DFT results

| Crystal | System | Method | Remark | Result |
|---|---|---|---|---|
| amorphous In-Ga-Zn oxide (In:Ga:Zn = 1:4:1) | O atom (bonded to 1 In and 2 Ga; 3.57 Å from the defect) at interstitial H (charge +1; as a hydroxyl; nearest metals Ga at 2.4 Å, In at 2.7 Å, Ga at 3.0 Å, Zn at 3.1 Å and Ga at 3.4 Å) | DFT-r2SCAN | such values missed their lab check; a learned potential made the glass | quadrupole coupling C_Q of ¹⁷O 6.21 MHz; field-gradient asymmetry η 0.47 |
| a-InZnO (In:Zn = 2:1) | O atom (bonded to 3 In and 1 Zn; 3.46 Å from the defect) at an O vacancy with one H 3.3 Å away (charge -1; as H on metal; the missing O was bonded to 3 In and 1 Zn; the metals nearest to the vacant site are In at 1.8 Å, In at 1.9 Å, In at 2.0 Å, In at 3.4 Å and In at 3.5 Å) | LAK on r2SCAN geometries | such values missed their lab check; a learned potential made the glass; metals trap two of the electrons, and in HSE06 such forms are almost never as stable as charge +1 | quadrupole coupling C_Q of ¹⁷O 2.18 MHz |
| amorphous In-Zn oxide (In:Zn = 1:3) | O atom (bonded to 2 In and 1 Zn; 3.48 Å from the defect) at an O vacancy holding one H (charge +1; as H on metal; the missing O was bonded to 3 In and 1 Zn; nearest metals In at 2.0 Å, In at 2.3 Å, Zn at 2.6 Å, In at 2.7 Å and In at 3.6 Å) | DFT-r2SCAN | such values missed their lab check; a learned potential made the glass | quadrupole coupling C_Q of ¹⁷O 4.63 MHz; field-gradient asymmetry η 0.21 |
| a-InGaO (In:Ga = 1:2) | O atom (bonded to 3 Ga; 3.18 Å from the defect) at an O vacancy holding one H (charge -1; as H on metal; the missing O was bonded to 2 In and 1 Ga; nearest metals In at 1.9 Å, In at 1.9 Å, Ga at 1.9 Å, In at 3.3 Å and Ga at 3.5 Å) | DFT-r2SCAN | such values missed their lab check; a learned potential made the glass; metals trap two of the electrons, and in HSE06 such forms are almost never as stable as charge +1 | quadrupole coupling C_Q of ¹⁷O 4.28 MHz; field-gradient asymmetry η 0.28 |
| a-GaZnO (Ga:Zn = 5:1) | O atom (bonded to 3 Ga; 3.74 Å from the defect) at an O vacancy with two H 2.7 and 4.2 Å away (charge +2; as one H on metal and a hydroxyl; the missing O was bonded to 3 Ga; the metals nearest to the vacant site are Ga at 2.0 Å, Ga at 2.1 Å, Ga at 2.4 Å, Ga at 2.8 Å and Ga at 3.4 Å) | DFT-r2SCAN | such values missed their lab check; a learned potential made the glass | quadrupole coupling C_Q of ¹⁷O 6.41 MHz; field-gradient asymmetry η 0.09 |
| a-InZnO (In:Zn = 5:1) | O atom (bonded to 4 In; 3.90 Å from the defect) at an O vacancy (charge +2; the missing O was bonded to 3 In; nearest metals In at 2.1 Å, In at 2.1 Å, In at 2.7 Å, Zn at 3.0 Å and In at 3.8 Å) | HSE06 on r2SCAN geometries | such values missed their lab check; a learned potential made the glass | quadrupole coupling C_Q of ¹⁷O 2.50 MHz |
| amorphous InGaZnO_x (In/Ga/Zn molar ratio 2/3/1) | O atom (of a hydroxyl; neighbours Zn at 1.99 Å (which has 5 O), In at 2.12 Å (5 O); H at 0.984 Å; 0.98 Å from the defect) at interstitial H (charge -1; as a hydroxyl; nearest metals Zn at 2.4 Å, Ga at 2.6 Å, In at 2.7 Å, In at 2.8 Å and Ga at 3.0 Å) | DFT-r2SCAN | such values missed their lab check; a learned potential made the glass; it may ionize in a larger cell; metals trap two of the electrons, and in HSE06 such forms are almost never as stable as charge +1 | quadrupole coupling C_Q of ¹⁷O -5.12 MHz; field-gradient asymmetry η 0.52 |
| amorphous In-Ga-Zn oxide (In:Ga:Zn = 3:1:1) | O atom (bonded to 3 In and 1 Ga at 1.86 to 2.54 Å), defect-free, quenched sample 8 | HSE06 on r2SCAN geometries | such values missed their lab check; a learned potential made the glass | quadrupole coupling C_Q of ¹⁷O 3.96 MHz |
| amorphous InGaZnO_x (In/Ga/Zn molar ratio 10/1/1) | O atom (bonded to 3 In; 2.71 Å from the defect) at an O vacancy holding one H (charge -1; as H on metal; the missing O was bonded to 3 In; nearest metals In at 1.8 Å, In at 2.2 Å, In at 2.2 Å, In at 2.9 Å and In at 3.6 Å) | HSE06 on r2SCAN geometries | such values missed their lab check; a learned potential made the glass; it may ionize in a larger cell; metals trap two of the electrons, and in HSE06 such forms are almost never as stable as charge +1 | quadrupole coupling C_Q of ¹⁷O 5.79 MHz |
| a-InGaO (In:Ga = 1:5) | O atom (bonded to 1 In and 2 Ga; 3.57 Å from the defect) at an O vacancy (charge 0; the missing O was bonded to 1 In and 2 Ga; nearest metals Ga at 1.6 Å, Ga at 2.1 Å, In at 2.2 Å, Ga at 3.0 Å and Ga at 3.3 Å) | HSE06 on r2SCAN geometries | such values missed their lab check; a learned potential made the glass | quadrupole coupling C_Q of ¹⁷O 5.50 MHz |
| amorphous InGaZnO_x (In/Ga/Zn molar ratio 5/1/3) | O atom (bonded to 3 In and 1 Zn; 3.17 Å from the defect) at interstitial H (charge -1; as a hydroxyl; nearest metals Zn at 2.6 Å, In at 2.6 Å, Ga at 2.6 Å, Zn at 2.6 Å and Ga at 2.7 Å) | LAK on r2SCAN geometries | such values missed their lab check; a learned potential made the glass; it may ionize in a larger cell; metals trap two of the electrons, and in HSE06 such forms are almost never as stable as charge +1; includes a lasting rearrangement of the glass | quadrupole coupling C_Q of ¹⁷O 2.08 MHz |
| amorphous InGaZnO_x (In/Ga/Zn molar ratio 1/2/1) | O atom (bonded to 3 Ga; 2.62 Å from the defect) at an O vacancy holding one H (charge -1; as H on metal; the missing O was bonded to 1 In, 1 Ga and 1 Zn; nearest metals Ga at 1.6 Å, Zn at 1.7 Å, In at 2.5 Å, Zn at 3.2 Å and Ga at 3.2 Å) | LAK on r2SCAN geometries | such values missed their lab check; a learned potential made the glass; metals trap two of the electrons, and in HSE06 such forms are almost never as stable as charge +1 | quadrupole coupling C_Q of ¹⁷O 4.65 MHz |
| amorphous InGaZnO_x (In/Ga/Zn molar ratio 2/1/2) | O atom (bonded to 2 In and 1 Ga; 3.35 Å from the defect) at an O vacancy (charge 0; the missing O was bonded to 1 In and 3 Zn; nearest metals Zn at 1.5 Å, In at 1.9 Å, Zn at 2.3 Å, Zn at 2.5 Å and Zn at 3.7 Å) | DFT-r2SCAN | such values missed their lab check; a learned potential made the glass | quadrupole coupling C_Q of ¹⁷O 3.88 MHz; field-gradient asymmetry η 0.53 |
| amorphous Ga-Zn oxide (Ga:Zn = 1:5) | O atom (bonded to 4 Zn at 1.98 to 2.04 Å), defect-free, quenched sample 4 | HSE06 on r2SCAN geometries | such values missed their lab check; a learned potential made the glass | quadrupole coupling C_Q of ¹⁷O -1.54 MHz |
| InGaZnO4 in a low-density amorphous state at 5.24 g/cm³ | O atom (bonded to 1 In, 1 Ga and 2 Zn; 3.93 Å from the defect) at interstitial H (charge +1; as a hydroxyl; nearest metals Zn at 2.5 Å, Zn at 2.6 Å, Ga at 3.3 Å, Zn at 3.4 Å and In at 3.4 Å) | HSE06 on r2SCAN geometries | such values missed their lab check; a learned potential made the glass; includes a lasting rearrangement of the glass; the sign means little, as η is near 1 | quadrupole coupling C_Q of ¹⁷O -3.30 MHz |
| a-InZnO (In:Zn = 1:5) | O atom (bonded to 2 In and 2 Zn; 3.40 Å from the defect) at an O vacancy with one H 3.5 Å away (charge -1; as H on metal; the missing O was bonded to 1 In and 3 Zn; the metals nearest to the vacant site are In at 1.6 Å, Zn at 1.9 Å, Zn at 2.6 Å, Zn at 2.6 Å and Zn at 3.0 Å) | HSE06 on r2SCAN geometries | such values missed their lab check; a learned potential made the glass; metals trap two of the electrons, and in HSE06 such forms are almost never as stable as charge +1; includes a lasting rearrangement of the glass | quadrupole coupling C_Q of ¹⁷O 1.51 MHz |
| a-GaZnO (Ga:Zn = 2:1) | O atom (bonded to 2 Ga and 1 Zn at 1.80 to 2.17 Å), melt-quench model no. 5, without defects | HSE06 on r2SCAN geometries | such values missed their lab check; a learned potential made the glass | quadrupole coupling C_Q of ¹⁷O 4.13 MHz |
| a-InGaO (In:Ga = 1:1) | O atom (bonded to 1 In and 2 Ga; 3.49 Å from the defect) at interstitial H (charge -1; as a hydroxyl; nearest metals Ga at 2.3 Å, Ga at 2.6 Å, In at 2.6 Å, Ga at 2.7 Å and In at 2.7 Å) | DFT-r2SCAN | such values missed their lab check; a learned potential made the glass; metals trap two of the electrons, and in HSE06 such forms are almost never as stable as charge +1; includes a lasting rearrangement of the glass | quadrupole coupling C_Q of ¹⁷O 4.27 MHz; field-gradient asymmetry η 0.40 |
| amorphous InGaZnO_x (In/Ga/Zn molar ratio 4/1/1) | O atom (bonded to 2 In and 1 Ga; 3.76 Å from the defect) at interstitial H (charge +1; as a hydroxyl; nearest metals In at 2.5 Å, In at 2.5 Å, In at 2.8 Å, In at 3.0 Å and In at 3.3 Å) | DFT-r2SCAN | such values missed their lab check; a learned potential made the glass | quadrupole coupling C_Q of ¹⁷O 5.87 MHz; field-gradient asymmetry η 0.28 |
| a-GaZnO (Ga:Zn = 1:1) | O atom (bonded to 2 Ga and 1 Zn; 2.29 Å from the defect) at an O vacancy holding one H (charge +1; as H on metal; the missing O was bonded to 1 Ga and 3 Zn; nearest metals Zn at 1.7 Å, Zn at 2.0 Å, Ga at 2.1 Å, Zn at 2.9 Å and Ga at 3.4 Å) | LAK on r2SCAN geometries | such values missed their lab check; a learned potential made the glass | quadrupole coupling C_Q of ¹⁷O 4.32 MHz |
| amorphous InGaZnO_x (In/Ga/Zn molar ratio 2/1/3) | O atom (bonded to 1 In and 3 Zn; 3.44 Å from the defect) at an O vacancy (charge +2; the missing O was bonded to 2 Ga and 2 Zn; nearest metals Ga at 2.1 Å, Zn at 2.2 Å, Zn at 2.4 Å, Ga at 2.4 Å and Zn at 3.2 Å) | LAK on r2SCAN geometries | such values missed their lab check; a learned potential made the glass; the sign means little, as η is near 1 | quadrupole coupling C_Q of ¹⁷O 1.15 MHz |
| amorphous In-Zn oxide (In:Zn = 1:2) | O atom (bonded to 2 In and 2 Zn at 1.93 to 2.35 Å), defect-free, quenched sample 3 | DFT-r2SCAN | such values missed their lab check; a learned potential made the glass | quadrupole coupling C_Q of ¹⁷O 1.60 MHz; field-gradient asymmetry η 0.51 |
| amorphous In-Zn oxide (In:Zn = 1:1) | O atom (bonded to 1 In and 2 Zn; 2.68 Å from the defect) at an O vacancy (charge +2; the missing O was bonded to 4 In; nearest metals In at 1.7 Å, In at 2.5 Å, In at 2.7 Å, In at 2.7 Å and Zn at 3.5 Å) | DFT-r2SCAN | such values missed their lab check; a learned potential made the glass; the structure isn't a minimum in HSE06 | quadrupole coupling C_Q of ¹⁷O 1.83 MHz; field-gradient asymmetry η 0.34 |
| amorphous InGaZnO_x (In/Ga/Zn molar ratio 2/1/1) | O atom (bonded to 3 In and 1 Ga; 3.36 Å from the defect) at interstitial H (charge -1; as a hydroxyl; nearest metals In at 2.4 Å, Ga at 2.5 Å, In at 2.8 Å, In at 2.8 Å and In at 3.2 Å) | DFT-r2SCAN | such values missed their lab check; a learned potential made the glass; it may ionize in a larger cell; metals trap two of the electrons, and in HSE06 such forms are almost never as stable as charge +1; includes a lasting rearrangement of the glass | quadrupole coupling C_Q of ¹⁷O 2.10 MHz; field-gradient asymmetry η 0.56 |
| a-InGaO (In:Ga = 2:1) | O atom (bonded to 3 In and 1 Ga; to 2 In and 1 Ga without the defect; 3.39 Å from the defect) at interstitial H (charge -1; as a hydroxyl; nearest metals Ga at 2.4 Å, In at 2.5 Å, In at 2.7 Å, In at 2.9 Å and In at 3.0 Å) | DFT-r2SCAN | such values missed their lab check; a learned potential made the glass; the structure isn't a minimum in HSE06; it may ionize in a larger cell; metals trap two of the electrons, and in HSE06 such forms are almost never as stable as charge +1 | quadrupole coupling C_Q of ¹⁷O -4.34 MHz; field-gradient asymmetry η 0.64 |
| amorphous InGaZnO_x (In/Ga/Zn molar ratio 1/3/6) | O atom (bonded to 2 Ga and 2 Zn at 1.91 to 2.19 Å), melt-quench model no. 5, without defects | DFT-r2SCAN | such values missed their lab check; a learned potential made the glass | quadrupole coupling C_Q of ¹⁷O 3.64 MHz; field-gradient asymmetry η 0.52 |
| amorphous In-Ga-Zn oxide (In:Ga:Zn = 5:1:6) | O atom (bonded to 2 In and 2 Zn; 2.97 Å from the defect) at interstitial H (charge -1; as H on metal; nearest metals Zn at 1.6 Å, Zn at 1.9 Å, In at 2.0 Å, Zn at 2.2 Å and In at 3.4 Å) | HSE06 on r2SCAN geometries | such values missed their lab check; a learned potential made the glass; usually not the lowest form at this charge | quadrupole coupling C_Q of ¹⁷O 4.54 MHz |
| amorphous In-Ga-Zn oxide (In:Ga:Zn = 4:2:3) | O atom (bonded to 1 In, 2 Ga and 1 Zn; 2.97 Å from the defect) at an O vacancy with one H 3.4 Å away (charge -1; as H on metal; the missing O was bonded to 1 In, 1 Ga and 2 Zn; the metals nearest to the vacant site are In at 1.4 Å, In at 2.1 Å, In at 2.1 Å, Zn at 3.0 Å and Ga at 3.4 Å) | LAK on r2SCAN geometries | such values missed their lab check; a learned potential made the glass; metals trap two of the electrons, and in HSE06 such forms are almost never as stable as charge +1 | quadrupole coupling C_Q of ¹⁷O 2.57 MHz |
| amorphous InGaZnO_x (In/Ga/Zn molar ratio 3/2/1) | O atom (bonded to 1 In, 1 Ga and 1 Zn; 3.52 Å from the defect) at interstitial H (charge -1; as a hydroxyl; nearest metals Ga at 2.4 Å, In at 2.5 Å, In at 2.8 Å, In at 3.0 Å and In at 3.6 Å) | LAK on r2SCAN geometries | such values missed their lab check; a learned potential made the glass; it may ionize in a larger cell; metals trap two of the electrons, and in HSE06 such forms are almost never as stable as charge +1 | quadrupole coupling C_Q of ¹⁷O 3.74 MHz |
| amorphous InGaZnO_x (In/Ga/Zn molar ratio 3/1/2) | O atom (bonded to 2 In, 1 Ga and 1 Zn; 2.71 Å from the defect) at interstitial H (charge +1; as a hydroxyl; nearest metals Zn at 2.4 Å, In at 2.5 Å, Zn at 2.7 Å, In at 2.8 Å and Ga at 2.8 Å) | LAK on r2SCAN geometries | such values missed their lab check; a learned potential made the glass | quadrupole coupling C_Q of ¹⁷O 3.03 MHz |
| amorphous InGaZnO_x (In/Ga/Zn molar ratio 1/3/2) | O atom (bonded to 1 Ga and 3 Zn; 3.92 Å from the defect) at interstitial H (charge +1; as a hydroxyl; nearest metals Zn at 2.4 Å, In at 2.5 Å, Zn at 2.6 Å, Ga at 2.8 Å and Zn at 3.5 Å) | DFT-r2SCAN | such values missed their lab check; a learned potential made the glass | quadrupole coupling C_Q of ¹⁷O -2.83 MHz; field-gradient asymmetry η 0.71 |
| a-GaZnO (Ga:Zn = 1:2) | O atom (bonded to 1 Ga and 3 Zn; 3.22 Å from the defect) at an O vacancy (charge 0; the missing O was bonded to 1 Ga and 3 Zn; nearest metals Zn at 1.5 Å, Ga at 1.7 Å, Zn at 2.2 Å, Zn at 2.2 Å and Zn at 3.3 Å) | DFT-r2SCAN | such values missed their lab check; a learned potential made the glass; the sign means little, as η is near 1 | quadrupole coupling C_Q of ¹⁷O 3.82 MHz; field-gradient asymmetry η 0.90 |